Task: estimate the HSE06 result for a (100)-oriented CaCoMnGe2 surface (I-4m2) (7.9 Å thick layer).
Answer: net spin moment 1.02 μ_B/atom

Q: What does PBEsol+SOC give for a slab cut parallel to the (0001) plane of Fe7Ni2 (film thickness ~7 Å, {111}-oriented with respect to the parent cubic axes, Mn in place of the outermost Fe)?
A: The net spin moment is 2.46 μ_B/atom.

Q: What does r2SCAN give for a (11-20)-oriented SrCoSeO6 surface (P312) (9.7 Å thick layer)?
A: The net spin moment is 0.22 μ_B/atom.

Q: What does PBEsol give for a slab cut parallel to the (110) plane of Fe5O8 (approx. thickness 10 Å, S instead of the outermost O)?
A: The net spin moment is 1.08 μ_B/atom.

Q: What does HSE12 give for InMnI3 (C2/m) (remark: not the ground state)?
A: The net spin moment is 1.00 μ_B/atom.

Q: What does BEEF-vdW give for EuH2 (Pnma)?
A: The net spin moment is 2.33 μ_B/atom.

Q: What does PBEsol+D3(BJ) give for a (100)-oriented UIrSi3 surface (I4mm) (6.2 Å thick layer)?
A: The net spin moment is 0.45 μ_B/atom.

Task: estimate the PBEsol result for a (100)-oriented Co2Pt4Ni3 surface (C2/m) (12.2 Å thick layer).
Answer: net spin moment 0.82 μ_B/atom

Q: What does HSE06 give for a (100)-oriented ZrCoPt2 surface (I4/mmm) (7.8 Å thick layer)?
A: The net spin moment is 0.34 μ_B/atom.

Task: estimate the PBEsol result for Hf2CoCu (P4/mmm).
Answer: net spin moment 0.07 μ_B/atom

Q: What does HSE06 give for K2NaCrH6 (Fm-3m)?
A: The net spin moment is 0.30 μ_B/atom.

Q: What does GAM give for a (101)-oriented CeCoSb2 surface (P4/nmm) (11.8 Å thick layer) (remark: doubtful)?
A: The net spin moment is 0.33 μ_B/atom.

Q: What does HISS give for a (10-10)-oriented Mn2Ge surface (P63/mmc) (14.2 Å thick layer)?
A: The net spin moment is 2.44 μ_B/atom.

Q: What does optPBE-vdW give for a (001)-oriented Ni8Al surface (I4/mmm) (3.5 Å thick layer)?
A: The net spin moment is 0.45 μ_B/atom.

Q: What does rev-vdW-DF2 give for a sheet of CrClBr2 (C2/m) (1 layer)?
A: The net spin moment is 0.75 μ_B/atom.

Task: estimate the r²SCAN+D3(BJ) result for K2RuBr6 (C2/m).
Answer: net spin moment 0.22 μ_B/atom

Task: estimate the HISS result for the (110) surface of CoCu2Al2 (I4mm) (8.4 Å film).
Answer: net spin moment 0.34 μ_B/atom

Task: estimate the optB88-vdW result for NaMoF6 (Fm-3m).
Answer: net spin moment 0.12 μ_B/atom

Task: estimate the r2SCAN result for a (110)-oriented Mn2Fe3Pd3Ni2 surface (P4mm) (7.6 Å thick layer) (remark: not the ground state).
Answer: net spin moment 2.04 μ_B/atom

Task: estimate the rVV10 result for a (100)-oriented UIr2Si2 surface (P4/nmm) (4.1 Å thick layer) (remark: not the ground state).
Answer: net spin moment 0.39 μ_B/atom

Task: estimate the HSE06 result for a (001)-oriented Ti2TaNbO8 surface (Immm) (10.1 Å thick layer).
Answer: net spin moment 0.12 μ_B/atom

Task: estimate the HSE06 result for a (001)-oriented Mn5Ga6 surface (Immm) (11.8 Å thick layer).
Answer: net spin moment 1.75 μ_B/atom

Task: estimate the TM result for Fe4Ru8MgInGa2 (I4/mmm).
Answer: net spin moment 0.74 μ_B/atom

Task: estimate the HSE06 result for a (100)-oriented V2AgO6 surface (P-1) (10.4 Å thick layer) (remark: doubtful).
Answer: net spin moment 0.11 μ_B/atom

Q: What does r²SCAN+rVV10 give for NiCl2 (P63mc)?
A: The net spin moment is 0.67 μ_B/atom.

Task: estimate the r2SCAN result for CeCuOS (P4/nmm).
Answer: net spin moment 0.25 μ_B/atom

Task: estimate the LDA result for Co3Ni (P63/mmc).
Answer: net spin moment 1.34 μ_B/atom

Q: What does r2SCAN give for a (110)-oriented Ti5Zn4Al surface (P4/mmm) (4.0 Å thick layer)?
A: The net spin moment is 0.57 μ_B/atom.

Task: estimate the HSE06 result for Y2NiF8 (C2/m).
Answer: net spin moment 0.18 μ_B/atom

Q: What does TASK give for a (11-20)-oriented U2PN2 surface (P-3m1) (7.5 Å thick layer)?
A: The net spin moment is 0.60 μ_B/atom.

Task: estimate the r2SCAN result for a (100)-oriented NiAu surface (P4/nmm) (11.3 Å thick layer).
Answer: net spin moment 0.40 μ_B/atom

Task: estimate the PBEsol result for the (001) surface of V2MnPd8 (C2/m) (11.7 Å film) (remark: doubtful).
Answer: net spin moment 0.15 μ_B/atom